Calculated properties

## Cu₃O₂(SO₄) (P2₁, no. 4)
r2SCAN+U results
electrons per atom (filled shells, Cu 3d): 9.2
band centre from the valence band top (filled shells, Cu 3d): -3.55 eV
electrons per atom (filled shells, S 3p): 1.2
band centre from the valence band top (filled shells, S 3p): -7.60 eV
electrons per atom (filled shells, O 2p): 5.0
band centre from the valence band top (filled shells, O 2p): -3.92 eV

## NiSe₃O₉ (Cc, no. 9)
r2SCAN+U results
electrons per atom (filled shells, Ni 3d): 8.2
band centre from the valence band top (filled shells, Ni 3d): -2.22 eV
electrons per atom (filled shells, Se 4p): 1.7
band centre from the valence band top (filled shells, Se 4p): -5.19 eV
electrons per atom (filled shells, O 2p): 4.8
band centre from the valence band top (filled shells, O 2p): -2.65 eV

## Ba₈Sb₅Cl (I4̄, no. 82)
r2SCAN+rVV10 results
electrons per atom (filled shells, Cl 3p): 5.8
band centre from the valence band top (filled shells, Cl 3p): -4.95 eV

## Ra₂Ag₃CuSn₂S₈ (P1, no. 1)
r2SCAN+rVV10 results
electrons per atom (filled shells, Sn 5p): 2.0
electrons per atom (filled shells, S 3p): 4.9
band centre from the valence band top (filled shells, S 3p): -3.37 eV